1. freestanding (001)-oriented Hf0.5Zr0.5O2 thin film 3 cation layers thick, cut from the ferroelectric orthorhombic Pca2_1 phase, c as the polar axis, Hf and Zr alternating plane by plane, 26 Å² slab cell with 1 × (F replacing O on its negative face plus F⁻ added on its positive face): r2SCAN+rVV10 (remark: not checked against measurements) out-of-plane distance between metal-ion layers 1 and 2, numbered from the positively poled face 2.408 Å, out-of-plane distance between metal-ion layers 2 and 3, numbered from the positively poled face 2.481 Å
2. free-standing (-111) slab of monoclinic (P21/c) ZrO2 with 5 cation layers, clean surface, 2×1 supercell: r2SCAN+rVV10 (remark: not checked against measurements) cation-plane spacing d(1–2), numbered from the outermost plane, mean of top and bottom 3.177 Å, cation-plane spacing d(2–3), numbered from the outermost plane, mean of top and bottom 3.167 Å